Simulation summary

Task: estimate the r²SCAN with HSE06 band edges result for Sr<sub>Ga</sub> in ZnInGaO<sub>4</sub> [R3m, rhombohedral] (remark: a further charge may be stable; this method missed its lab check).
Answer: most positive stable charge 0.00 e and lowest stable charge state -1 e